zinc-blende InP [F-43m], In_P defect, charge 0, spin 1, about C3v symmetry, nucleus: P with 4 In at 2.53 to 2.56 Å, 4.34 Å from the atom with the most spin, mean of 3 alike by r2SCAN on HSE06 geometries (remark: the isotropic part lacks core polarization) → isotropic component of the phosphorus-31 hyperfine tensor 14.9 MHz, axial hyperfine parameter b of phosphorus-31 (with A∥ = a + 2b) 5.69 MHz